## GaAl4Zn3 (R-3m, rhombohedral)
optB88-vdW results
remark: doubtful: it relaxed to a cell whose proportions differ from the given one's by over 8%
computed Eg: 0.0 eV